Simulation summary

* CH₃NHCCH on the Al/Co-terminated (110) surface of CoAl: detailed balance with unit sticking on r²SCAN+rVV10//rev-vdW-DF2 (remark: the same calculation in rev-vdW-DF2 missed its lab check on binding energies; the slab's lower magnetic state isn't used) base-10 logarithm of the desorption rate constant in s⁻¹ at 200 °C -20.7, base-10 logarithm of the desorption rate constant in s⁻¹ at 300 °C -14.0, base-10 logarithm of the desorption rate constant in s⁻¹ at 400 °C -9.3
* amorphous oxide with a metal composition of In:Ga:Zn = 4:2:3, O atom (bonded to 2 In, 1 Ga and 1 Zn at 1.87 to 2.30 Å), defect-free quenched configuration #6: r²SCAN with semicore states (remark: such values missed their lab check; a learned potential made the glass) NQCC C_Q for ¹⁷O -2.02 MHz